Computed values

1. a-InGaZnO₄, Zn atom (bonded to 5 O; to 4 O without the defect; 3.75 Å from the defect) at an O vacancy holding one H (charge -1; as H on metal; the missing O was bonded to 1 In and 3 Zn; nearest metals Zn at 1.7 Å, Zn at 1.9 Å, Zn at 2.6 Å, In at 3.1 Å and Ga at 3.3 Å): DFT (r2SCAN) (remark: not checked against measurements; a learned potential made the glass; metals trap two of the electrons, and in HSE06 such forms are almost never as stable as charge +1; without the cell's charged background, about 0.2 eV higher per unit of positive charge; with the core hole its sign may differ) initial-state Zn 1s core-level binding energy shift relative to the Zn average in the defect-free film -0.07 eV, ΔE_B(Zn 1s, initial state) with respect to the same site in the defect-free cell -0.14 eV